Simulation summary

crystal; theory; valence offset (film less substrate) [eV]; conduction offset (film less substrate) [eV]
cubic BaS (100)/orthorhombic Pb3O4 (100) heterojunction; r2SCAN+rVV10 with HSE06 band edges; 0.447; 1.77